r2SCAN+rVV10 with HSE06 band edges run on film of Cr2AlC(0001) on rhombohedral InSe(0001) (remark: this method failed a lab check: a barrier's change between two metals on one substrate) finished: n-type barrier height = 0.73 eV, p-type barrier height = 0.39 eV